With DFT-PBEsol, we obtain for N-substituted o-HfO$_{2}$ (Pca2₁, polar) with N on 6.25% of anion sites and compensating vacancies on 3.12% of O sites (stress-free, Hf32O58N4 cell, single domain, axis 1 the long one and 3 along the polarization as counted from fluorite) (remark: not checked against measurements) an elastic stiffness constant C$_{11}$ of 365 GPa, an elastic stiffness constant C$_{22}$ of 415 GPa, an elastic stiffness constant C$_{33}$ of 412 GPa, an elastic stiffness constant C$_{23}$ of 140 GPa, an elastic stiffness constant C$_{13}$ of 115 GPa and an elastic stiffness constant C$_{12}$ of 146 GPa.
Calculations on zinc- and titanium-codoped wurtzite Al$_{0.67}$Sc$_{0.33}$N, with 2.08% and 2.08% of cation sites occupied, respectively (stress-free, one quasi-random Al30Sc16TiZnN48 cell, single domain) with DFT-HSE06 (remark: not checked against measurements) yield an elastic stiffness constant C$_{11}$ of 310 GPa, an elastic stiffness constant C$_{12}$ of 150 GPa, an elastic stiffness constant C$_{13}$ of 133 GPa, an elastic stiffness constant C$_{33}$ of 199 GPa and an elastic stiffness constant C$_{44}$ of 103 GPa.
Calculations on polar orthorhombic (Pca21) HfO2 with Al on 6.25% of the cation sites and Nb on 6.25% of the cation sites ((001) film at 0% biaxial strain, one quasi-random Hf28Al2Nb2O64 cell, single domain, axis 1 the long one and 3 along the polarization as counted from fluorite) with DFT (LDA) (remark: not checked against measurements) yield an elastic stiffness constant C$_{11}$ of 390 GPa, an elastic stiffness constant C$_{22}$ of 406 GPa, an elastic stiffness constant C$_{33}$ of 402 GPa, an elastic stiffness constant C$_{23}$ of 139 GPa, an elastic stiffness constant C$_{13}$ of 120 GPa and an elastic stiffness constant C$_{12}$ of 152 GPa.
With DFT (LDA), we obtain for polar orthorhombic (Pca21) HfO$_{2}$ with Ce on 25% of the cation sites (stress-free, one quasi-random Hf24Ce8O64 cell, single domain, axis 1 the long one and 3 along the polarization as counted from fluorite) (remark: not checked against measurements) an elastic stiffness constant C$_{11}$ of 362 GPa, an elastic stiffness constant C$_{22}$ of 403 GPa, an elastic stiffness constant C$_{33}$ of 400 GPa, an elastic stiffness constant C$_{23}$ of 160 GPa, an elastic stiffness constant C$_{13}$ of 145 GPa and an elastic stiffness constant C$_{12}$ of 161 GPa.
With DFT-PBEsol, we obtain for polar o-HfO$_{2}$ with 6.25% of the cations replaced by Gd and 1.56% of the O sites left vacant as compensation ((001) film at +2% biaxial strain, one quasi-random Hf30Gd2O63 cell, single domain, axis 1 the long one and 3 along the polarization as counted from fluorite) (remark: not checked against measurements) an elastic stiffness constant C$_{11}$ of 246 GPa, an elastic stiffness constant C$_{22}$ of 348 GPa, an elastic stiffness constant C$_{33}$ of 336 GPa, an elastic stiffness constant C$_{23}$ of 106 GPa, an elastic stiffness constant C$_{13}$ of 74 GPa and an elastic stiffness constant C$_{12}$ of 79 GPa.
With r²SCAN+rVV10, we obtain for wurtzite AlN with Be on 4.17% of the cation sites and Ge on 4.17% of the cation sites (stress-free, one quasi-random Al44Be2Ge2N48 cell, single domain) (remark: not checked against measurements) an elastic stiffness constant C$_{11}$ of 406 GPa, an elastic stiffness constant C$_{12}$ of 138 GPa, an elastic stiffness constant C$_{13}$ of 105 GPa, an elastic stiffness constant C$_{33}$ of 385 GPa and an elastic stiffness constant C$_{44}$ of 122 GPa.
With DFT-PBEsol, we obtain for wz-AlN with a cation-site Sc concentration of 25% (stress-free, one quasi-random Al36Sc12N48 cell, single domain) an elastic stiffness constant C$_{11}$ of 313 GPa, an elastic stiffness constant C$_{12}$ of 146 GPa, an elastic stiffness constant C$_{13}$ of 128 GPa, an elastic stiffness constant C$_{33}$ of 224 GPa and an elastic stiffness constant C$_{44}$ of 99 GPa.
Calculations on calcium- and zirconium-codoped wurtzite AlN, with 8.33% and 8.33% of cation sites occupied, respectively (stress-free, one quasi-random Al40Ca4Zr4N48 cell, single domain) with DFT (LDA) (remark: not checked against measurements) yield an elastic stiffness constant C$_{11}$ of 321 GPa, an elastic stiffness constant C$_{12}$ of 143 GPa, an elastic stiffness constant C$_{13}$ of 123 GPa, an elastic stiffness constant C$_{33}$ of 274 GPa and an elastic stiffness constant C$_{44}$ of 95 GPa.